Simulation summary

| Compound | Symmetry | System | Functional | Result |
|---|---|---|---|---|
| Pd5Ge | R32 | - | PBEsol+DMFT | maximum long-time d-shell magnetic moment in the paramagnetic phase 0.034 Bohr magnetons; largest instantaneous d-shell magnetic moment 0.697 Bohr magnetons; quasiparticle mass enhancement 1/Z 1.078 |
| Ti2Pt2S3Se5 | Pm | +0.75% uniaxial strain along [001] | PBEsol+DMFT | maximum long-time d-shell magnetic moment in the paramagnetic phase 0.060 Bohr magnetons; largest instantaneous d-shell magnetic moment 1.456 Bohr magnetons; quasiparticle mass enhancement 1/Z 1.073 |
| RbCrSe2 | R3m | - | PBEsol+DMFT | maximum long-time d-shell magnetic moment in the paramagnetic phase 3.277 Bohr magnetons; largest instantaneous d-shell magnetic moment 3.467 Bohr magnetons |
| Mo2Mn3Si | R-3m | - | PBEsol+DMFT | maximum long-time d-shell magnetic moment in the paramagnetic phase 1.204 Bohr magnetons; largest instantaneous d-shell magnetic moment 2.275 Bohr magnetons; quasiparticle mass enhancement 1/Z 2.361 |